Calculated properties

1. Nb (Im-3m), Pd on Nb's site next to a vacancy of Nb, in the lowest form on its migration path: PBEsol (remark: this method missed its lab check) relaxation volume -11.3 Å³
2. α-beryllium oxide, H–Li complex (H_i–Li_Be), lowest formation energy configuration for each q: DD-r2SCAN (remark: the pair may not be bound; not checked against measurements) relaxation volume ΔV_rel of the -2 charge state, Fermi energy at the valence band edge 12.4 Å³, trace of the relaxation volume tensor for q = -2, EF at the CBM -3.9 Å³, ∂E^f/∂ε_biax, (001) plane, tensile ε > 0, q = -2, EF = VBM -416 meV/%, dE_f/dε for uniaxial stress ∥ [100] (ε > 0 in tension, q = -2, EF = E_VBM, min. over orientations) -164 meV/%, upper limit over orientations of the formation energy vs. tensile strain slope, uniaxial stress along [100], charge -2, Fermi energy at the valence band edge -153 meV/%
3. cubic tantalum carbide (TaC) (Fm-3m), P at a vacancy trap on the C sublattice, P at a site neighboring 6 Ta: r2SCAN (remark: rough, from a coarse k-mesh) relaxation volume 10.2 Å³
4. θ-aluminum oxide, vacancy–Hf complex (V_O–Hf_Al), lowest formation energy configuration for each q: DD-r2SCAN (remark: not checked against measurements) relaxation volume ΔV_rel of the +1 charge state, Fermi energy at the valence band edge 7.4 Å³, trace of the relaxation volume tensor for q = +1, EF at the CBM 14.6 Å³, ∂E^f/∂ε_biax, (001) plane, tensile ε > 0, q = +1, EF = VBM -149 meV/%, formation energy change per unit tensile strain under [100] uniaxial stress, q = +1, EF at the valence band maximum -38 meV/%
5. diamond-cubic Ge (Fd-3m), Si on Ge's site next to interstitial F, in its lowest form at each charge: DD-r2SCAN relaxation volume ΔV_rel of the -1 charge state, Fermi energy at the valence band edge 4.3 Å³, trace of the relaxation volume tensor for q = -1, EF at the CBM -3.5 Å³, ∂E^f/∂ε_biax, (001) plane, tensile ε > 0, q = -1, EF = VBM -26 meV/%, dE_f/dε for uniaxial stress ∥ [110] (ε > 0 in tension, q = -1, EF = E_VBM, min. over orientations) -23 meV/%, upper limit over orientations of the formation energy vs. tensile strain slope, uniaxial stress along [110], charge -1, Fermi energy at the valence band edge -2 meV/%
6. HfO2 (Pca21), La on Hf's site next to interstitial H, in its lowest form at each charge: r2SCAN (remark: not checked against measurements) relaxation volume ΔV_rel of the -2 charge state, Fermi energy at the valence band edge 16.6 Å³, trace of the relaxation volume tensor for q = -2, EF at the CBM 13.0 Å³, ∂E^f/∂ε_biax, (001) plane, tensile ε > 0, q = -2, EF = VBM -225 meV/%, formation energy change per unit tensile strain under [100] uniaxial stress, q = -2, EF at the valence band maximum -42 meV/%
7. zincblende boron arsenide, Fe incorporated on the B sublattice, lowest formation energy configuration for each q: r2SCAN (remark: the spin is unsure; not checked against measurements) V_rel (q = 0) 15.2 Å³, slope of the defect formation energy versus biaxial strain in the (001) plane (tensile positive) for charge state 0 -206 meV/%, strain derivative of the defect formation energy under uniaxial tension along [110], charge state 0 -101 meV/%
8. α-quartz silica (P3_221), C–C complex (C_Si–C_Si), lowest formation energy configuration for each q: HSE06 (remark: not checked against measurements) relaxation volume ΔV_rel of the +1 charge state, Fermi energy at the valence band edge -25.8 Å³, trace of the relaxation volume tensor for q = +1, EF at the CBM -8.9 Å³
9. 4H-silicon carbide, B–Al complex (B_C–Al_Si), lowest formation energy configuration for each q: r2SCAN (remark: not checked against measurements) relaxation volume ΔV_rel of the +4 charge state, Fermi energy at the valence band edge 1.0 Å³, trace of the relaxation volume tensor for q = +4, EF at the CBM 2.4 Å³, ∂E^f/∂ε_biax, (001) plane, tensile ε > 0, q = +4, EF = VBM -162 meV/%, formation energy change per unit tensile strain under [100] uniaxial stress, q = +4, EF at the valence band maximum -65 meV/%
10. zinc-blende GaAs (F-43m), Os on Ga's site, in its lowest form at each charge: DD-r2SCAN V_rel (q = 0) -2.1 Å³, lowest (most negative or least positive) strain derivative of the formation energy among defect orientations, (001) biaxial tension, q = 0 -23 meV/%, max. slope of formation energy vs. (001) biaxial tensile strain across orientational variants of the defect, charge 0 29 meV/%, minimum ∂E_form/∂ε over orientations, uniaxial tension along [110] with lateral relaxation, charge state 0 -42 meV/%, highest slope of formation energy vs. tensile strain among defect orientations, uniaxial stress along [110], charge 0 19 meV/%
11. monoclinic zirconium dioxide (P2_1/c), Si–Cl complex (Si_Zr–Cl_O), lowest formation energy configuration for each q: HSE06 (remark: not checked against measurements) relaxation volume ΔV_rel of the +1 charge state, Fermi energy at the valence band edge 3.9 Å³, trace of the relaxation volume tensor for q = +1, EF at the CBM 3.3 Å³, ∂E^f/∂ε_biax, (001) plane, tensile ε > 0, q = +1, EF = VBM 159 meV/%, formation energy change per unit tensile strain under [100] uniaxial stress, q = +1, EF at the valence band maximum 35 meV/%
12. ordered Hf0.5Zr0.5O2 (Pc), Mg–C complex (Mg_Hf–C_O), ordered alloy, ground-state structure in each charge state: HSE06 (remark: not checked against measurements) relaxation volume ΔV_rel of the -2 charge state, Fermi energy at the valence band edge 7.2 Å³, trace of the relaxation volume tensor for q = -2, EF at the CBM 3.7 Å³, ∂E^f/∂ε_biax, (001) plane, tensile ε > 0, q = -2, EF = VBM -62 meV/%, formation energy change per unit tensile strain under [100] uniaxial stress, q = -2, EF at the valence band maximum 110 meV/%